## Tm2O2S (thulium oxysulfide) (space group P-3m1), neutral thulium vacancy defect, Tm-rich growth conditions
r2SCAN meta-GGA results
formation enthalpy: 12.4 eV

## zinc silicate phase III, neutral oxygen vacancy defect, 8d site (0.16, 0.55, 0.8), O-rich conditions
r2SCAN meta-GGA results
formation enthalpy: 5.2 eV

## Sb2AsS2 (space group C2/m), neutral sulfur vacancy defect, under S-rich conditions, 4i site with fractional coordinates 0.4, 0, 0.07
r2SCAN+rVV10 results
formation enthalpy: 1.6 eV

## Rb3BAs2 (space group C2/c), neutral boron vacancy defect, B-rich growth conditions
r2SCAN+rVV10 results
formation enthalpy: 0.7 eV

## SrMgSn (space group Pnma), neutral Sr vacancy, Sr-rich
r2SCAN meta-GGA results
formation enthalpy: 2.5 eV

## Bi3Se4 (space group R-3m), neutral selenium vacancy defect, Se-rich growth conditions, 6c site at fractional coordinates (0, 0, 0.29)
r2SCAN+rVV10 results
remark: ends as Bi on Se's site beside a vacancy of Bi
formation enthalpy: -0.2 eV

## C4H4O2N2 (space group P-1), neutral oxygen vacancy defect, under O-rich conditions, 2i site with fractional coordinates 0.3, 0.56, 0.82
r2SCAN+rVV10 results
formation enthalpy: 2.6 eV

## Ni3Cu (space group Pm-3m), neutral Ni vacancy, Ni-rich
r2SCAN meta-GGA results
formation enthalpy: 1.4 eV

## LaAlO3 (lanthanum aluminate) (space group I4/mcm), neutral lanthanum vacancy defect, La-rich growth conditions
r2SCAN meta-GGA results
formation enthalpy: 13.4 eV

## Y6Zn23P (space group Fm-3m), neutral phosphorus vacancy defect, P-rich growth conditions
r2SCAN meta-GGA results
formation enthalpy: 3.5 eV

## Nb5N6 (space group P63/mcm), neutral nitrogen vacancy defect, N-rich growth conditions
r2SCAN meta-GGA results
formation enthalpy: 2.7 eV

## SrGa2As2 (space group P2/m), neutral arsenic vacancy defect, arsenic-rich environment, lattice site 2n at (x, y, z) = (0.24, 0.5, 0.02)
r2SCAN meta-GGA results
formation enthalpy: 3.3 eV

## Ta2AlC MAX phase (space group P63/mmc), neutral C vacancy, C-rich
r2SCAN meta-GGA results
formation enthalpy: 2.1 eV

## LaRhSi2 (space group Cmcm), neutral La vacancy, La-rich
r2SCAN meta-GGA results
formation enthalpy: 4.9 eV

## Mg3ZnTe4 (space group P-43m), neutral magnesium vacancy defect, Mg-rich growth conditions
r2SCAN+rVV10 results
formation enthalpy: 4.2 eV

## CuIn2PSe2 (space group I-4m2), neutral selenium vacancy defect, Se-rich growth conditions
r2SCAN+rVV10 results
formation enthalpy: 2.5 eV

## Sc2SnO2 (space group I4/mmm), neutral oxygen vacancy defect, O-rich growth conditions
r2SCAN meta-GGA results
formation enthalpy: 5.3 eV

## orthorhombic ruthenium sesquisilicide, neutral silicon vacancy defect, 8d site (0.07, 0.21, 0.94), Si-rich conditions
r2SCAN meta-GGA results
formation enthalpy: 3.3 eV

## sarcopside-type magnesium phosphate, neutral magnesium vacancy defect, lattice site 2a (0 0 0), μ_Mg at the Mg-rich limit
r2SCAN meta-GGA results
formation enthalpy: 9.7 eV

## Sr6ZrO8 (space group Fm-3m), neutral strontium vacancy defect, Sr-rich growth conditions
r2SCAN meta-GGA results
formation enthalpy: 8.6 eV

## HgCdS2 (space group Pna21), neutral cadmium vacancy defect, Cd-rich growth conditions
r2SCAN+rVV10 results
formation enthalpy: 3.4 eV

## ZrSe5 (space group Cmcm), neutral zirconium vacancy defect, Zr-rich growth conditions
r2SCAN+rVV10 results
remark: Another defect let the crystal relax to a form that is 6 meV per atom lower, so the crystal is unstable at 0 K, and these numbers are for the undistorted form
formation enthalpy: 7.0 eV

## YTe3 (yttrium tritelluride) (space group Cmcm), neutral yttrium vacancy defect, Y-rich growth conditions
r2SCAN+rVV10 results
formation enthalpy: 6.2 eV

## In2TeSe2 (space group I41md), neutral Se vacancy, Se-rich
r2SCAN+rVV10 results
formation enthalpy: 1.9 eV

## SrAg2Si2 (space group I4/mmm), neutral silicon vacancy defect, Si-rich growth conditions
r2SCAN meta-GGA results
formation enthalpy: 1.4 eV

## MgCdO2 (space group R-3m), neutral cadmium vacancy defect, Cd-rich growth conditions
r2SCAN meta-GGA results
formation enthalpy: 4.6 eV

## FeGaGe (space group Fddd), neutral germanium vacancy defect, Ge-rich growth conditions
r2SCAN meta-GGA results
formation enthalpy: 0.9 eV

## Ba2NbWO6 (space group Fm-3m), neutral oxygen vacancy defect, O-rich growth conditions
r2SCAN+U results
formation enthalpy: 6.4 eV

## CuInTeS (space group Cc), neutral tellurium vacancy defect, Te-rich growth conditions
r2SCAN+rVV10 results
formation enthalpy: 1.9 eV

## Al4Sb3As (space group P-43m), neutral antimony vacancy defect, Sb-rich growth conditions
r2SCAN+rVV10 results
formation enthalpy: 3.9 eV

## dolomite-type CaSn(BO3)2, neutral oxygen vacancy defect, O-rich growth conditions
r2SCAN meta-GGA results
formation enthalpy: 5.5 eV

## Zr3Cu4Ge2 (space group P-62m), neutral germanium vacancy defect, Ge-rich growth conditions
r2SCAN meta-GGA results
formation enthalpy: 3.5 eV